When N on O's site next to interstitial H in rutile SnO2 (P42/mnm) (charge +1, spin 1/2, about Cs symmetry, nucleus: O with 1 H at 0.98 Å and 3 Sn at 2.16 to 2.24 Å, 2.72 Å from the atom with the most spin) is calculated with r2SCAN on HSE06 geometries (remark: a lower, rearranged state exists; in a test radical the isotropic part was over 25% off the all-electron value), the Fermi contact hyperfine coupling a_iso of ¹⁷O is 5.81 MHz and the anisotropic ¹⁷O hyperfine coupling constant b (A∥ = a + 2b) is -0.42 MHz.